Simulation summary

| crystal | system | functional | maximum atomic displacement in the slab as the SiH3 clears the surface [Å] |
|---|---|---|---|
| Si(111), with one H on each top Si atom, then modified (added H: 6.9 per nm²) | recoil ejection of SiH3 from the surface, 3.853 eV of recoil energy imparted along the outward normal to the entire SiH3 moiety, attached via 1 Si–Si bond with its Si lying 0.68 Å beneath the topmost atom, 1.15 nm² simulation cell, 0 K, single run | r²SCAN molecular dynamics | 0.40 |